Computed values

| crystal | space group | case | functional | result |
|---|---|---|---|---|
| sodium orthotitanate | No. 2 | T = 300 K | r2SCAN | lattice thermal conductivity within one 100 nm grain (a) 2.9 W/(m K); lattice thermal conductivity within one 100 nm grain (b) 2.9 W/(m K); lattice thermal conductivity within one 100 nm grain (c) 3.0 W/(m K) |
| AlNaGe | No. 129 | - | HSE06 with spin–orbit coupling | undoped conductivity over relaxation time (a, 300 K) 56 ×10¹⁸ per Ω m s; undoped conductivity over relaxation time (a, 600 K) 64 ×10¹⁸ per Ω m s; undoped conductivity over relaxation time (a, 900 K) 73 ×10¹⁸ per Ω m s; undoped conductivity over relaxation time (c, 300 K) 2.2 ×10¹⁸ per Ω m s; undoped conductivity over relaxation time (c, 600 K) 1.8 ×10¹⁸ per Ω m s; undoped conductivity over relaxation time (c, 900 K) 1.6 ×10¹⁸ per Ω m s |